At the PBEsol on HSE06 geometries level, Rh on Hf's site in monoclinic HfO2 [P21/c] (charge +1, spin 1, about C1 symmetry, nucleus: O with 1 Rh at 2.03 Å and 3 Hf at 2.17 to 2.30 Å, 2.03 Å from the atom with the most spin) shows an isotropic ¹⁷O hyperfine constant A_iso of 0.48 MHz, an A_dip(¹⁷O) (A∥ = A_iso + 2A_dip) of 2.56 MHz, an electric quadrupole interaction constant eQV_zz/h of O-17 of -4.03 MHz and an integrated spin magnetization in the atom's Voronoi volume of 0.053 electrons.